Computed values

Task: estimate the r2SCAN+rVV10 result for Y,Ta-codoped polar orthorhombic HfO2 (Pca2₁) with 12.5% Y and 12.5% Ta on the cation sites (stress-free boundary conditions, one quasirandom Hf24Y4Ta4O64 simulation cell, whole-cell polarization switching that swaps polar and spacer layers) (remark: this method missed its lab check; another path to the same state is lower; real films switch at far lower fields).
Answer: Ec,int from the path's maximum slope, forward direction 12.8 MV/cm and intrinsic Ec from the steepest slope of the path (backward) 12.8 MV/cm

Q: What does LAK on r2SCAN geometries give for an In atom (bonded to 5 O; 3.05 Å from the defect) at interstitial H (charge -1; as H on metal; nearest metals Zn at 1.7 Å, In at 1.9 Å, Zn at 2.4 Å, In at 3.1 Å and Ga at 3.5 Å) in amorphous InGaZnO4 (remark: such values missed their lab check, which had only other elements; a learned potential made the glass; usually not the lowest form at this charge)?
A: The quadrupole coupling constant C_Q of ¹¹⁵In is -331 MHz.

Task: estimate the ωB97M(2)//PBE0-D3(BJ) result for the gas-phase reaction SnMeCl3 → SnCl3 + Me.
Answer: bond dissociation enthalpy (BDE) at 298 K 293.7 kJ/mol

Q: What does HSE06 ΔSCF on r2SCAN+rVV10 geometries give for a Mo atom (in Cl2MoO; bonded to O and 2 Cl, and to 2 N of the surface) of reacted MoO2Cl2 (split into Cl2MoO (on N) and O (on Si)) on Si(100)-(2×1):H,NH2 with one of each on every dimer and all NH2 along the same edge of the row (0.85 nm⁻² coverage) (remark: its lab check passed, but had no case like this; its calibration, in a metal, may not carry over; other products may be lower; less sure, as electrons probably drifted into a level that the hole pulls down; less sure for a transition metal in a compound)?
A: The Mo 3d5/2 core-level binding energy (CLBE, from the surface's pre-adsorption vacuum level, aligned to one measured peak) is 234.11 eV.

Task: estimate the RPBE result for Ru [Fm-3m, no. 225] ([100] tensile deformation with full transverse and shear relaxation) (remark: past the first instability in r2SCAN).
Answer: true stress in tension at 7.5% strain 22.0 GPa, true stress in tension at 10% strain 28.2 GPa, true stress in tension at 12.5% strain 33.7 GPa, true stress in tension at 15% strain 38.2 GPa, true stress in tension at 17.5% strain 41.4 GPa and true stress in tension at 20% strain 43.3 GPa

Task: estimate the rev-vdW-DF2 result for the Si-terminated TaSi2(10-12) surface with one Si atom at 0.4 Å depth replaced by Ti (remark: this method missed its lab check on pure metals).
Answer: substitutional formation energy E_form (Ti supplied by solid titanium, Si removed to solid silicon) 0.92 eV and E_seg (vs. equivalent site 4.2 Å deep, negative when this site is preferred) 0.00 eV

Task: estimate the r2SCAN on HSE06 geometries result for Cu_Ti in anatase TiO2 (charge -2, spin 1/2, about C2v symmetry, nucleus: Ti with 6 O at 1.85 to 2.01 Å, 3.72 Å from the atom with the most spin, mean of 2 alike) (remark: hardly checked against measurements for such a metal; in a test radical the isotropic part was over 25% off the all-electron value).
Answer: isotropic HFCC of titanium-47 -1.23 MHz and dipolar hyperfine constant T for ⁴⁷Ti (A∥ = a_iso + 2T) -0.37 MHz

Task: estimate the r²SCAN result for an O atom (neighbours Ga at 1.85 Å (which has 4 O), Ga at 1.94 Å (6 O), Ga at 1.96 Å (5 O); 3.19 Å from the defect) at an O vacancy holding one H (charge +1; as H on metal; the missing O was bonded to 1 In and 3 Ga; nearest metals Ga at 2.0 Å, In at 2.3 Å, Ga at 2.4 Å, Ga at 2.9 Å and In at 3.6 Å) in amorphous In-Ga oxide (In:Ga = 1:5) (remark: such values missed their lab check; a learned potential made the glass; the sign means little, as η is near 1).
Answer: C_Q (e²qQ/h) of ¹⁷O 4.33 MHz and asymmetry parameter of the nuclear quadrupole interaction 0.94

Task: estimate the r2SCAN + T-matrix result for Sb_Al in α-Al2O3 [R-3c, no. 167] (q = -2, with off-site relaxation of the antimony atom) (remark: not checked against measurements; the defect's scattering is probably a little low; a weak resonance can come from the cell's size; the change in the bonds probably reaches beyond the atoms calculated).
Answer: phonon frequency at the scattering resonance 4.0 THz

Task: estimate the LDA result for wurtzite AlN alloyed with Mg and Zr at 8.33% and 8.33% of the cation sites, respectively (film orientation (0001), +2% biaxial strain, Al40Mg4Zr4N48 simulation cell, one quasi-random structure) (remark: the same calculation in r2SCAN+rVV10 missed its lab check).
Answer: k_t² 22.2 %

Task: estimate the RPBE on r2SCAN+rVV10 geometries result for a single Bi adatom on suspended single-layer 1H-MoS2 in which one vertical S pair is replaced by O (remark: the same calculation in r2SCAN+rVV10 missed its lab check).
Answer: Eb at the lowest-energy site, relative to the free atom (positive = bound) -0.08 eV, transition-state energy relative to the isolated atom, for passage through the sheet 7.72 eV, energy relative to an adatom on the pristine sheet at its deepest site 0.03 eV and transition-state energy for passing through the sheet, relative to an adatom on the pristine sheet 7.66 eV

Task: estimate the r2SCAN+rVV10 result for a free-standing HfO2 slab (parent phase: monoclinic P21/c, orientation: (111), cation layers: 5) (relaxed in-plane lattice parameters, as-cut surface areas, clean surfaces) (remark: not checked against measurements; the k-mesh can miss a band edge).
Answer: ionisation energy (mean of both faces) 7.25 eV, Eea averaged over the two sides 2.67 eV and calculated band gap (counting any surface states) 4.59 eV

Q: What does HSE06 on r2SCAN geometries give for an O atom (bonded to 1 In and 3 Zn; 2.93 Å from the defect) (the lower in coupling of 2 such) at an O vacancy holding one H (charge -1; as H on metal; the missing O was bonded to 1 In and 3 Zn; nearest metals In at 1.9 Å, Zn at 1.9 Å, Zn at 2.3 Å, Zn at 2.4 Å and Zn at 3.6 Å) in a-InZnO (In:Zn = 1:2) (remark: such values missed their lab check; a learned potential made the glass; it may ionize in a larger cell; metals trap two of the electrons, and in HSE06 such forms are almost never as stable as charge +1)?
A: The C_Q (e²qQ/h) of ¹⁷O is -2.68 MHz.

Task: estimate the r²SCAN result for magnesium-doped wurtzite ZnO (50% of cation sites) (film orientation (0001), 0% biaxial strain, Zn24Mg24O48 simulation cell, one quasi-random structure) (remark: not checked against measurements).
Answer: open-circuit longitudinal sound velocity along the c axis 7.08 km/s

Q: What does r2SCAN+rVV10 give for a gain peak (mostly the antisymmetric Si-O stretch of O bonded to two Si) in the infrared difference spectrum (after less before, reacting groups only, field normal to the surface, 20 cm-1 line width) of the step O-H* + SiH2I2 → O-SiH2I* + HI on SiO2(101) (α-cristobalite, 4.9 single silanols/nm²) (simulation cell of 1.6 nm²) (remark: not checked against measurements; the product may have lower forms)?
A: The integrated absorption intensity A gained per cell, as for one IR line of equal height is 300 km/mol.

Q: What does r2SCAN+rVV10 with HSE06 band edges give for H_i in gallium antimonide GaSb?
A: The highest stable charge state is 1 e and the lowest thermodynamically stable charge state is -1 e.

Q: What does LAK on r2SCAN geometries give for an O atom (bonded to 2 In and 1 Zn; to 2 In and 2 Zn without the defect; 3.58 Å from the defect) at interstitial H (charge -1; as a hydroxyl; nearest metals In at 2.5 Å, In at 2.6 Å, Zn at 2.6 Å, Zn at 2.7 Å and In at 2.9 Å) in non-crystalline In–Ga–Zn oxide with [In]:[Ga]:[Zn] = 5:1:6 (remark: such values missed their lab check; a learned potential made the glass; it may ionize in a larger cell; metals trap two of the electrons, and in HSE06 such forms are almost never as stable as charge +1; includes a lasting rearrangement of the glass; the sign means little, as η is near 1)?
A: The C_Q (e²qQ/h) of ¹⁷O is -3.09 MHz.

Task: estimate the LDA result for vacancy-compensated Ba-doped Pca2₁ ZrO2, Ba on 3.12% of cation sites and vacancies on 1.56% of O sites (epitaxially strained to the (001) plane of the polar phase at +1% biaxial strain, in its own lowest-energy orientation, single Zr31BaO63 SQS) (remark: not checked against measurements).
Answer: minimum pseudocubic lattice parameter 4.992 Å, second-longest pseudocubic lattice parameter 5.067 Å and longest cell edge in the pseudocubic setting 5.284 Å

Task: estimate the r²SCAN result for an O atom (bonded to 3 In and 1 Ga; 3.08 Å from the defect) at interstitial H (charge +1; as a hydroxyl; nearest metals In at 2.6 Å, In at 2.7 Å, In at 2.8 Å, In at 2.9 Å and In at 3.0 Å) in a-InGaO (In:Ga = 3:1) (remark: not checked against measurements; a learned potential made the glass; includes a lasting rearrangement of the glass; without the cell's charged background, about 0.2 eV higher per unit of positive charge; with the core hole its sign may differ).
Answer: O 1s BE shift (initial state only) vs. mean O BE of the defect-free film 0.61 eV and O 1s binding energy shift without final-state effects, relative to the same atom in the absence of the defect 0.20 eV

Task: estimate the r²SCAN result for a B_Si-V_N pair in beta-Si3N4 (charge 0, Cs symmetry, local vibrational mode: the only one, mainly a stretch of N-B) (remark: may lie within the host's longitudinal optical band).
Answer: wave number within the harmonic approximation 1171 cm⁻¹, harmonic vibrational frequency with the defect's ¹¹B replaced by ¹⁰B 1201 cm⁻¹ and ν̃_harm (¹⁴N → ¹⁵N at an N 1.47 Å from the defect B) 1161 cm⁻¹

Q: What does r2SCAN+rVV10 give for the reaction 1/2 N2(g) → N(surface) on initially clean RuAl(110) after adsorption of 8.0 N atoms per nm² (cell area 1.00 nm²) (remark: this method missed its lab check; r2SCAN+rVV10's magnetism here may be an artefact; this coverage is unstable against its neighbours, or a lower structure was missed)?
A: The integral reaction energy at this coverage, averaged from zero coverage is -0.50 eV and the coverage-averaged reaction energy, 4.0 nm⁻² → this coverage is -0.08 eV.

Q: What does r2SCAN + transition-state theory give for amorphous indium zinc oxide (In:Zn = 1:3 in atomic ratio) with interstitial hydrogen (averaged over samples) (remark: a learned potential made the glass; the activation energy is too high, to judge by measurements)?
A: The activation energy Ea for diffusion of the defect with charge +1 between 100 and 400 °C is 1.30 eV.

Task: estimate the PBEsol result for vacancy-compensated La-doped Pca2₁ Hf0.5Zr0.5O2, La on 6.25% of cation sites and vacancies on 1.56% of O sites ((111) film, +3% biaxial strain, Hf15Zr15La2O63 SQS cell, single domain, axis 1 = long axis, axis 3 ∥ P (fluorite reference)) (remark: not checked against measurements).
Answer: d33,f along the film normal 1.95 pm/V

Q: What does r2SCAN+rVV10 give for a full inhibitor layer of butyl(dimethylamino)dimethylsilane (bound by SiMe2(nBu)(NMe2) → SiC8H20N* + ½ H2) on clean Mo(110) (supercell area 1.54 nm², surface density 2.0 molecules per nm²) (remark: this method missed its lab check on layers' densities and losses)?
A: The mean ΔE_rxn per molecule is -1.50 eV and the energy change on re-adsorption of the most loosely bound inhibitor molecule is -0.97 eV.